DFT results

## BaCoS2 (space group Cmcm)
r²SCAN results
calculated band gap: 1.24 eV

## tetragonal Ta4NiSe (space group P4/nmm), spin-restricted
r2SCAN+rVV10 results
density: 13.88 g/cm³
cohesive energy: 7.02 eV/atom
states at Fermi level: 0.89 per eV per atom

## monoclinic Mg2Al2SbN5 (space group P2_1)
r²SCAN results
formation energy: -0.97 eV per atom

## orthorhombic dimanganese phosphide (Mn2P) (space group Cmcm)
r²SCAN results
density: 6.10 g/cm³
cohesive energy: 3.61 eV/atom
states at Fermi level: 0.541 per eV per atom
experimental value: Mn2P (P-62m): density 6.333 g/cm³ (X-ray)